| formula | system | functional | Si-P WBO (bond to leaving group) | IAO net charge q(Si) of the central atom [e] | charge of the departing P atom in the intrinsic atomic orbital basis [e] | Wiberg bond order of the new Si–F bond |
|---|---|---|---|---|---|---|
| first intermediate in the aqueous cleavage of the Si-P bond of SiH2(OH)-PH2 (a cluster model of phosphorus-doped silicon) by F⁻ | 3 further explicit waters, etchant at 1 mol/L, associative path; at this point: adduct | ωB97M-V/SMD//B3LYP-D4 | 0.90 | 1.05 | -0.24 | 0.37 |